First-principles data

Calculations on a Hf-on-C substitution (HfC) in 4H-SiC (4H phase, hexagonal carbon site, charge state 0, Hf displaced on relaxation as in a vacancy-interstitial pair, defect density 1e20 cm^-3, at 300 K in the relaxation time approximation) with PBEsol (partly with r2SCAN force constants) + T-matrix and Boltzmann transport (remark: the same calculation in r2SCAN missed its lab check; from a small supercell, whose images affect the defect strongly; rough, as it relaxed to another structure than r2SCAN's; that move may be an artifact of one k-point; rough, as its distortion may be an artifact of one k-point) yield a phonon frequency at 50% cumulative lattice thermal conductivity of 5.0 THz and a phonon mean free path ℓ at which the normalised accumulated κ is 50% of 50 nm.